According to r²SCAN, BaSrF4 (No. 141) has a net spin moment of 0.00 μB/atom.